Q: What does r²SCAN+rVV10 give for Ba<sub>3</sub>IrPt (R-3m)?
A: The modulus of the Ir atomic spin moment with SO coupling is 0.48 μB and the net spin moment μ<sub>S</sub> from a spin-orbit calculation is 0.62 μB per formula unit.

Task: estimate the DFT-r2SCAN result for Ag3ZnAl2 (Imma).
Answer: reflectivity (450 nm) 69 %, reflectivity (550 nm) 73 %, reflectivity (633 nm) 76 % and reflectivity (650 nm) 77 %